Simulation summary

Pnnm RuSb2(010) on I-42d CdSnP2(101) was studied in r²SCAN+rVV10 with HSE06 band edges, where its VBO (RuSb$_{2}$ − CdSnP$_{2}$) equals 0.466 eV and its CBO (RuSb$_{2}$ − CdSnP$_{2}$) equals -0.211 eV. Within TASK, Zn5Si2O8(O2) (C2221) is found to have a calculated offset of the lowest direct gap above the band gap from the TASK meta-GGA of 0.04 eV. Within r²SCAN+rVV10, Pm$\bar{3}$n W(100) with a Fm$\bar{3}$m TiC(100) overlayer is found to have a W$_{sep}$ of 4.32 J m⁻², a shortest interfacial contact distance of 2.17 Å and a Φ(TiC) − Φ(W) of -0.448 eV. Within r²SCAN+rVV10, R$\bar{3}$c GaF$_{3}$(01$\bar{1}$2) with a P6$_{4}$22 TaSi$_{2}$(10$\bar{1}$1) overlayer, lattice match 2 (remark: this method failed a lab check: work of separation) is found to have a W$_{sep}$ of 1.02 J m⁻². LaSi$_{2}$ on ZnS(001) was studied in r²SCAN with HSE06 band edges (remark: this method failed a lab check: a barrier's change between two contacts on one III–V crystal; this method failed a lab check: a barrier's change between two nitrides or other such compounds on Si or Ge), where its electron Schottky barrier equals 0.676 eV and its hole Schottky barrier equals 2.68 eV. P4$_{2}$/nmc ZrO$_{2}$(001) with a P4/nmm ZrSiS(001) overlayer was studied in r²SCAN+rVV10, where its shortest interfacial contact distance equals 2.24 Å and its interfacial dipole equals 0.426 eV. Within GGA-PBEsol, ZrMoAl$_{6}$ (P4/mmm) is found to have a volume per atom of 15.9 Å3/atom. Within a learned potential, on a structure that it relaxed and DFT didn't, Ti$_{6}$IrGa (Pm$\bar{3}$) (partner: Cu(001)) is found to have a W$_{ad}$ on Cu(001) (MLIP energies and geometry, not DFT-relaxed) of 3.48 J m⁻² and a wetting ratio with Cu(001) from a machine-learned potential (structure relaxed with that potential, not with DFT) of 0.92. Within r²SCAN, Mg8TeS7 (F-43m) is found to have a ρ of 2.37 g/cc, an energy relative to competing phases of 60 meV per atom and a cohesive energy of 3.83 eV/atom. Within r²SCAN, MgNb$_{2}$MoB$_{4}$ (P3m1) is found to have a calculated band gap of 0.00 eV. Within r²SCAN+rVV10 with HSE06 band edges, the Fm$\bar{3}$m RbBr(100)/P6$_{3}$/mmc K$_{3}$P(0001) heterojunction is found to have a VBO (RbBr − K$_{3}$P) of -4.07 eV and a CBO (RbBr − K$_{3}$P) of 0.419 eV. Within r²SCAN+rVV10, Pnma GeS(100) with a P$\bar{3}$m1 Ge$_{2}$Sb$_{2}$Te$_{5}$(0001) overlayer is found to have a W$_{sep}$ of 0.327 J m⁻², a shortest interfacial contact distance of 3.65 Å and an interfacial dipole of -0.0250 eV.